{"compound": "amorphous oxide of In and Zn in the atomic ratio 1:3", "system": "Zn atom (bonded to 4 O at 1.93 to 1.98 Å), defect-free, melt-quenched sample 4", "method": "r2SCAN with semicore states", "remark": "such values missed their lab check; a learned potential made the glass", "electric quadrupole interaction constant C_Q(⁶⁷Zn) [MHz]": 17.4}
{"compound": "Si-Si scission by HF2⁻(aq) (Si model cluster: Si(OH)3-SiH3)", "system": "no further explicit waters, etchant at 1 mol/L, associative path", "method": "DLPNO-CCSD(T)/CBS//B3LYP-D4 plus ωB97M-V/SMD solvation", "remark": "this method missed its lab check; with so few waters the separated reactants lie too high, so the etchant seems too reactive", "Gibbs energy change ΔG for forming the prereaction complex from the separated reactants at 25 °C [kJ mol⁻¹]": -6.0, "ΔG of TS1 for Si-F bond formation at 25 °C with respect to the separate reactants [kJ mol⁻¹]": 25.6, "relative Gibbs energy of the intermediate adduct (25 °C, separated reactants taken as zero) [kJ mol⁻¹]": 10.7, "TS2 free energy relative to the sum of the isolated reactants (Si-Si breaking, transfer of 2 H, T = 25 °C) [kJ mol⁻¹]": 34.8, "free energy of the product complex with respect to the isolated reactants at 25 °C [kJ mol⁻¹]": -106.1}
{"compound": "gaseous WSF⁻", "system": "triplet, anion of: fluorosulfidotungsten", "method": "r2SCAN-D4//ωB97X-D3(BJ)", "remark": "the singlet is spin-contaminated, so the true gap is probably about twice this; a ground state's spin is unsure", "singlet energy relative to the triplet (without ZPE) [eV]": -0.08}
{"compound": "YAG (yttrium aluminum garnet)", "system": "Zn dopant on an Al site, 24d site, 4-fold O coordination, mean distance 1.77 Å", "method": "DD-RSH-CAM", "remark": "the carriers may be the host's own; a charge may not be stable; the host's gap may be too wide; this method missed its lab check", "(3+/2+) CTL above the VBM [eV]": 1.43, "(3+/2+) CTL below the CBM [eV]": 6.66, "(2+/0) CTL above the VBM [eV]": 2.02, "(2+/0) CTL below the CBM [eV]": 6.07}